## Nb1 O4 Y1 in No. 113
r2SCAN+rVV10 results
calculated lowest direct bandgap: 3.098 eV
experiment: Nb1 O4 Y1 (C2/c): optical gap = 4.1 eV (absorbance spectrum)